First-principles data

formula & symmetry & functional & result \\
\hline
MgZnBi4Se8 & R3m & r²SCAN50 & calculated Eg^dir 3.644 eV \\
Au2In2S3Te & C2 & SG4 & bulk elastic modulus 29 GPa \\